According to r2SCAN, Ti5Ag in No. 65 has a volume of 17 Å³ per atom.
According to r2SCAN, LaCuAl6 in No. 123 has a quadrupole coupling size (Cu) of 9.73 MHz and a highest NQR line (Cu) of 4.87 MHz.
At the r2SCAN level, PdPt3Zn in No. 11 shows a reflectance (450 nm) of 58 %, a reflectance (550 nm) of 63 %, a reflectance (633 nm) of 67 % and a reflectance (650 nm) of 68 %.
According to r2SCAN+rVV10, C6H4Cl5NSTe2 in No. 2 has an electrons per atom (filled shells, Cl 3p) of 5.4 and a band centre from the valence band top (filled shells, Cl 3p) of -2.05 eV.
At the r2SCAN+rVV10 level, C6H3B3F9K3 in No. 2 shows a shear modulus of 8.1 GPa, a Young's modulus of 21.6 GPa, a Poisson ratio of 0.33, a density of 2.17 g/cm³, a hydrostatic bulk modulus of 19.8 GPa and a universal anisotropy index of 2.4.
According to r2SCAN, YPt5Si in No. 123 has a states at the Fermi level per eV per atom of its element (Y 4d) of 0.12, a states at the Fermi level per eV per atom of its element (Pt 5d) of 0.18 and a states at the Fermi level per eV per atom of its element (Si 3p) of 0.11.
According to HSE06, KMgPdCl6 in No. 5 has a calculated least direct gap of 1.90 eV.
At the r2SCAN+rVV10 level, Cs5P2I2 in No. 64 shows an energy above hull of 26 meV/atom, a cohesive energy of 2.61 eV/atom, a density of 4.12 g/cm³ and a formation energy with spin-orbit coupling of -1.061 eV/atom.
At the r2SCAN level, LuMo6S8 in R-3 shows a states at the Fermi level of 0.36 per eV per atom.
At the r2SCAN level, CaY5 in No. 8 shows a log moment slope with log volume of -0.10 and a hydrostatic bulk modulus of 36.1 GPa.
According to r2SCAN, Sc2ZrNbO in No. 123 has an electrons per atom (filled shells, Sc 3d) of 1.7, a band centre from the Fermi level (filled shells, Sc 3d) of -1.63 eV, an electrons per atom (filled shells, Zr 4d) of 3.0, a band centre from the Fermi level (filled shells, Zr 4d) of -1.45 eV, an electrons per atom (filled shells, Nb 4d) of 4.4 and a band centre from the Fermi level (filled shells, Nb 4d) of -1.03 eV.
At the HSE06 level, In2MoO6 in P42/mnm shows a calculated least direct gap of 2.32 eV and a calculated band gap with spin-orbit coupling of 2.32 eV.